{"formula": "Pd6CuAg3Sb2", "sg": "Cm", "xc": "HISS", "remark": "doubtful: it includes the strain energy of another functional's geometry", "mixing enthalpy with respect to Cmmm Pd3Ag2Sb and Cmmm Pd3Cu2Sb [meV atom⁻¹]": 14.29}